Calculated properties

rutile SnO2 [P42/mnm], Ga on Sn's site next to In on Sn's site, charge -1, spin 1/2, about Cs symmetry, nucleus: Sn with 6 O at 2.02 to 2.10 Å, 3.77 Å from the atom with the most spin by DD-PBE0 on HSE06 geometries => net unpaired spin inside the atomic Voronoi polyhedron 0.000 electrons
AlN(0001), with NH2 on three in four of the top Al atoms and NH3 on the rest, Al atom (bonded to 3 C, and to N of the surface) of intact adsorbed AlEt3, coverage 1.00 per nm² by PBEsol ΔSCF on r²SCAN+rVV10 geometries (remark: not checked against measurements; the slab has an unscreened polarization field) => Al 2p3/2 binding energy shift with respect to Al bound to 3 C in gas-phase triethylaluminum -2.81 eV